TaN, (11-20) film, about 7 Å thick, with Mo for the outermost Ta; PBE; net magnetization: 0.00 μ_B/atom
CoRh (R-3m), (10-11)-oriented surface, 4.5-Å-thick slab; PBE; net magnetization: 1.18 μ_B/atom
CrS2 (I-42d), (110) surface, 7.2 Å film; PBE; net magnetization: 0.67 μ_B/atom
MnP-type CrP, (100)-oriented surface, 10.7-Å-thick slab; PBE (remark: doubtful); net magnetization: 0.01 μ_B/atom
Ga2Fe6Mn6AsP (I-42m); PBEsol; net magnetization: 1.47 μ_B/atom
Cu, (110) film, ~10 Å thick, outermost Cu replaced by Ni; LDA; net magnetization: 0.08 μ_B/atom
RhFe, (110) film, around 10 Å in thickness; LDA; net magnetization: 2.08 μ_B/atom
fcc Co, (110)-oriented surface, 7.3-Å-thick slab; PBEsol; net magnetization: 1.68 μ_B/atom
TbVO4 (I41/amd); PBE; net magnetization: 1.00 μ_B/atom
L12 PtFe3, (111)-oriented surface, 8.5-Å-thick slab; PBEsol; net magnetization: 2.14 μ_B/atom
Heusler MnCo2Si, (110)-oriented surface, 3.9-Å-thick slab; PBEsol; net magnetization: 1.12 μ_B/atom
BaSrPrSbO6 (F-43m); PBEsol; net magnetization: 0.20 μ_B/atom
FeMo3 (Fm-3m); PBE; net magnetization: 0.52 μ_B/atom
L10 PtCo, (110)-oriented surface, 5.6-Å-thick slab; PBE; net magnetization: 1.20 μ_B/atom
Mg2FeNiF8 (Immm); HSE06; net magnetization: 0.50 μ_B/atom
FeMnTe2 (P-3m1), (11-20)-oriented surface, 6.2-Å-thick slab; PBE; net magnetization: 1.63 μ_B/atom
tetragonal rutile VO2, (100)-oriented surface, 11.3-Å-thick slab; PBEsol; net magnetization: 0.33 μ_B/atom
CrVO4-type VFeO4; r2SCAN (remark: not the ground state); net magnetization: 0.83 μ_B/atom
Co4GeSi3 (Pm); LDA; net magnetization: 0.00 μ_B/atom
CoCu2 (I4/mmm); LDA; net magnetization: 0.49 μ_B/atom
ZrWSi2, (010) film, slab thickness of about 10 Å, indexed in the ordered cell, Zr atoms nearest the surface replaced with V; r2SCAN; net magnetization: 0.53 μ_B/atom
PdNiCo4Fe6 (I4/mmm); LDA (VWN); net magnetization: 1.99 μ_B/atom
RuTiO4 (Cmmm), (010)-oriented surface, 9.9-Å-thick slab; PBEsol; net magnetization: 0.18 μ_B/atom
Heusler AlMn2V (Fm-3m); LDA (remark: doubtful); net magnetization: 0.49 μ_B/atom [experiment: saturation moment per atom = 0.455 μB (L2_1)]
PdCu2Rh3 (P-62m); r2SCAN+rVV10; net magnetization: 0.48 μ_B/atom
RuCo2 (P-3m1), (0001) surface, 6.1 Å film; PBE (remark: not the ground state); net magnetization: 0.89 μ_B/atom
D03 Fe3Co (Fm-3m), (110) surface, 6.0 Å film; r2SCAN+rVV10; net magnetization: 2.60 μ_B/atom
Ga2FeMoGe2 (P-4m2); LDA; net magnetization: 0.37 μ_B/atom
AgCrSe2 (R3m), (11-20) surface, 5.6 Å film; PBE; net magnetization: 0.75 μ_B/atom
CoRuGeSi (P2_1); r2SCAN; net magnetization: 0.25 μ_B/atom
CuCo3 (I4/mmm); PBE; net magnetization: 1.27 μ_B/atom
molysite (FeCl3) (R-3), sheet, 1L nanosheet; rVV10 (remark: not the ground state); net magnetization: 1.25 μ_B/atom